formula & system & functional & remark & result \\
\hline
pristine tungsten (110) substrate & surface W atom (bonded to 10 W, and to O of the adsorbate; 0.1 Å above the adsorbate-free surface's top heavy atom) beside intact adsorbed BuOH, at a coverage of 0.88/nm² & r2SCAN ΔSCF on r2SCAN+rVV10 geometries & its lab check passed, but had no case like this & tungsten 4f7/2 electron binding energy below the Fermi level after calibration against a single experimental peak 31.43 eV; E$_{B}$(W 4f7/2) − E$_{B}$(substrate W 4f7/2) 0.04 eV; W 4f7/2 initial-state shift vs. the substrate line 0.20 eV; final-state (screening) contribution to the W 4f7/2 binding energy shift from the substrate line -0.16 eV \\
pristine molybdenum (110) substrate & W atom (in C5O5W; bonded to 5 C, and to 2 Mo of the surface) of the adsorbed product of the step W(CO)6 → W(CO)5* + CO*, at a coverage of 0.89/nm² & RPBE ΔSCF on r2SCAN+rVV10 geometries & its lab check passed, but had no case like this; its calibration, in a metal, may not carry over; the product may have lower forms; less sure for a transition metal in a compound & tungsten 4f7/2 electron binding energy below the Fermi level after calibration against a single experimental peak 31.21 eV \\
W(001)/orthorhombic Hf$_{0.5}$Zr$_{0.5}$O$_{2}$/W(001) stack with 6.0 extra O atoms per nm² & W atom (bonded to 1 H at 1.97 Å, 2 O at 2.00 to 2.60 Å and 6 W at 2.68 to 3.29 Å; bonded to the added H; in the electrode's outer plane that the polarization points towards) at H on O's site (1.1 Å outside the electrode's outer plane that the polarization points towards) in a stack & r2SCAN ΔSCF & atoms' shifts narrowly missed their lab check; one small model of the interface; the stack has a lower, rebuilt form; includes a wider rearrangement of the stack & W 4f7/2 CEBE (zero at E$_{F}$, scale calibrated to one measured line) 31.29 eV; W 4f core-level shift (CLS) referenced to the mean binding energy within the electrode in the absence of the defect 0.31 eV \\
pristine cobalt (0001) substrate & W atom (in C5O5W; bonded to 5 C, and to 3 Co of the surface) of reacted W(CO)6 (split into C5O5W (on Co) and CO (on Co)), at a coverage of 1.19/nm² & RPBE ΔSCF on r2SCAN+rVV10 geometries & its lab check passed, but had no case like this; its calibration, in a metal, may not carry over; other products may be lower; less sure for a transition metal in a compound & tungsten 4f7/2 electron binding energy below the Fermi level after calibration against a single experimental peak 30.98 eV \\